First-principles data

At the LDA on r²SCAN+rVV10 geometries level, an MFM capacitor at V = 0 (film: Pca21 Hf0.5Zr0.5O2 (001), both electrodes: W (110)) (8 cation planes thick, ordered alloy, bcc W strained to fit the film, abrupt single-domain model, polarization counted from cubic fluorite, with 1/2 N added for each outermost cation at its top interface, at the top electrode) (remark: the same calculation in r2SCAN+rVV10 missed its lab check; includes any change in the interface's bonding) shows a change in electron Schottky barrier height on polarization reversal (P away from minus toward the electrode) of -0.21 eV. According to PBEsol with a finer k-mesh on r²SCAN+rVV10 geometries, a polar Pca2_1 Hf0.5Zr0.5O2(001) slab between the Ta faces of two TaN(111) electrodes shorted together (8 cation planes thick, ordered alloy, rock-salt TaN strained to fit the film, abrupt single-domain model, polarization counted from cubic fluorite, with 1/2 O removed and 1/2 N added for each outermost cation at its top interface, at the top electrode) (remark: the same calculation in r2SCAN+rVV10 missed its lab check; an electrode reconstructed; a band edge is near the Fermi level in r2SCAN+rVV10, so carriers may spill into the film; electrons in the film probably pin an interface's barrier; includes any change in the interface's bonding) has a change in electron Schottky barrier height on polarization reversal (P away from minus toward the electrode) of 0.96 eV. According to r²SCAN+rVV10, an MFM capacitor at V = 0 (film: Pca21 ZrO2 (111), both electrodes: Ru (0001)) (6 cation planes thick, hcp Ru strained to fit the film, abrupt single-domain model, polarization counted from cubic fluorite, with 1/2 O added for each outermost cation at its top interface, at the bottom electrode) (remark: this method missed its lab check; includes any change in the interface's bonding) has a change in electron Schottky barrier height on polarization reversal (P away from minus toward the electrode) of -0.21 eV and an effective interfacial screening length of -0.027 Å. At the PBEsol on r²SCAN+rVV10 geometries level, a shorted capacitor of polar (Pca21) Hf0.5Zr0.5O2 (001) between RuAl(110) electrodes (10 cation planes thick, ordered alloy, CsCl-type RuAl strained to fit the film, abrupt single-domain model, polarization counted from cubic fluorite) (remark: the same calculation in r2SCAN+rVV10 missed its lab check; includes any change in the interface's bonding) shows a change in electron Schottky barrier height on polarization reversal (P away from minus toward the electrode) of -0.04 eV.